Calculations on a sheet of In3GaSe4 (Cm) (2 layers) with revPBE+D3(BJ) yield a calculated minimum direct band gap of 1.140 eV.